hexagonal Ba₂NiAuAs₂ (space group P6̄m2) by GGA-PBEsol (remark: doubtful) => resistivity from phonons at 300 K (along c) 3158 μΩ cm
hexagonal Hf₂Ta₂Al₃ (space group P6/mmm) by r²SCAN (remark: doubtful: two programs disagree under PBEsol) => resistivity from phonons at 300 K (along c) 29.97 μΩ cm, electron-phonon coupling constant λ 0.506